{"formula": "amorphous InGaZnO4 (cooled at 3 K/ps)", "case": "Ga atom (bonded to 4 O at 1.81 to 1.89 Å), defect-free, quenched sample 4", "xc": "HSE06 on r2SCAN geometries", "remark": "such values missed their lab check; a learned potential made the glass", "⁷¹Ga quadrupolar coupling constant C_Q [MHz]": 15.1}